SiHI3(ads) → SiHI2(ads) + I(ads) on the Cu(111) surface was studied in rev-vdW-DF2 (remark: this method missed its lab check; it probably has a faster way to split; a reactant or product has no intact minimum), where its energy barrier for the surface reaction from the adsorbed initial state equals 0.02 eV and its E_TS relative to the gas-phase reactant equals -0.85 eV. the reaction cyclo[C(C(C)(CH2))CHCHC(CO)CHCH]* → cyclo[C(CC)CHCHC(CO)CHCH]* + CH2* on Ru(10-11) was studied in r2SCAN+rVV10//rev-vdW-DF2 (remark: the same calculation in rev-vdW-DF2 missed its lab check), where its energy barrier for the surface reaction from the adsorbed initial state equals 1.03 eV. Within rev-vdW-DF2, the reaction Ti(CH3)2Cp2* → Ti(CH3)Cp2* + CH3* on Si-terminated C54-TiSi2(111) precovered with 8.8 Si per nm² (A = 1.82 nm²) (remark: this method missed its lab check on clean surfaces' barriers; a pose with a barely broken bond is lower; an adsorbed state may be short-lived; the search may have missed a lower arrangement of the layer) is found to have an energy barrier for the surface reaction from the adsorbed initial state of 0.01 eV. SiHI2(ads) → SiHI(ads) + I(ads) on Si-terminated tetragonal WSi2(112) was studied in RPBE//rev-vdW-DF2 (remark: the path may rise further; only an estimate, as no saddle converged), where its energy barrier for the surface reaction from the adsorbed initial state equals 0.63 eV. hydrogen loss from adsorbed CH2 (CH2* → CH* + H*) on the Ni/Si-terminated NiSi(010) slab with bulk axes b < a < c was studied in RPBE//rev-vdW-DF2, where its energy barrier for the surface reaction from the adsorbed initial state equals 0.92 eV. Within r2SCAN+rVV10//rev-vdW-DF2, AlClF(a) → AlF(a) + Cl(a) on CoAl(110)-Al/Co (remark: the same calculation in rev-vdW-DF2 missed its lab check; the slab's lower magnetic state isn't used) is found to have an energy barrier for the surface reaction from the adsorbed initial state of 0.18 eV. SiH2Cl2* → SiHCl2* + H* on Si-terminated CoSi2(111) with 16.1 Si/nm² preadsorbed (A = 1.12 nm²) was studied in r2SCAN+rVV10//rev-vdW-DF2 (remark: the same calculation in rev-vdW-DF2 missed its lab check on clean surfaces' barriers), where its energy barrier for the surface reaction from the adsorbed initial state equals 0.57 eV, its E_a of the reverse step, with the products adsorbed apart as the reference equals 1.60 eV and its E_TS relative to the gas-phase reactant equals 0.23 eV. Within rev-vdW-DF2, the reaction Sc(CH3)Cp2* → ScCp2* + CH3* on Al/Sc-terminated Al3Sc(111) (remark: this method missed its lab check; the barrier may be far too high, as the path may not begin at the reactant's lowest pose; the saddle is mainly another motion than the bond's breaking) is found to have an energy barrier for the surface reaction from the adsorbed initial state of 0.76 eV. Within RPBE//rev-vdW-DF2, the reaction BH2Cl* → BHCl* + H* on Mo(110) is found to have an energy barrier for the surface reaction from the adsorbed initial state of 0.36 eV and an E_TS relative to the gas-phase reactant of -1.62 eV. Within optB88-vdW//rev-vdW-DF2, SiHI* → SiH* + I* on Si-terminated TiSi(210) (b < c < a) (remark: the same calculation in rev-vdW-DF2 missed its lab check; the saddle has no imaginary mode on a rigid slab) is found to have an energy barrier for the surface reaction from the adsorbed initial state of 0.19 eV. Within rev-vdW-DF2, SiHN(C(CH3)(NCH3))(CH3)* + H* formation from SiH2N(C(CH3)(NCH3))(CH3)* on (100)-oriented, nickel-terminated δ-Ni2Si (axes chosen so that b < a < c) (remark: this method missed its lab check) is found to have an energy barrier for the surface reaction from the adsorbed initial state of 0.33 eV. the reaction CH3N* → CH3* + N* on Al-terminated RuAl(100) was studied in r2SCAN+rVV10//rev-vdW-DF2 (remark: the same calculation in rev-vdW-DF2 missed its lab check), where its energy barrier for the surface reaction from the adsorbed initial state equals 1.89 eV.